Na₂(H₂SeO₃)(SeO₄)·H₂O (Cmc2₁, No. 36)
functional: DFT-r2SCAN
electric field gradient V_zz at Na: -0.55 ×10²¹ V/m²
asymmetry parameter of the electric field gradient at Na: 0.93
size of the Na NMR quadrupolar coupling C_Q: 1.38 MHz
highest NQR transition frequency for Na: 0.783 MHz